Task: estimate the optB88-vdW//rev-vdW-DF2 result for BC/Al3Sc(111) with mixed Al/Sc termination (remark: the same calculation in rev-vdW-DF2 missed its lab check).
Answer: E_form (ref. BH3(g), CH4(g), H2(g)) 0.72 eV

Q: What does r²SCAN+rVV10//rev-vdW-DF2 give for Zn(N(CH3)2) adsorbed on Mo(110) (remark: the same calculation in rev-vdW-DF2 missed its lab check)?
A: The formation energy relative to Zn(s), CH4(g), NH3(g) and H2(g) is 0.93 eV.

Task: estimate the r²SCAN+rVV10//rev-vdW-DF2 result for Pt(111) with adsorbed cyclo-C(CH3)CH2CH2CH2CH2 (remark: the same calculation in rev-vdW-DF2 missed its lab check).
Answer: formation energy (reference species: CH4(g), H2(g)) 3.96 eV

Task: estimate the optB88-vdW//rev-vdW-DF2 result for SiCH2CHCH2 adsorbed on Co/Si-terminated CoSi(100) (remark: the same calculation in rev-vdW-DF2 missed its lab check).
Answer: E_form (ref. CH4(g), SiH4(g), H2(g)) 1.66 eV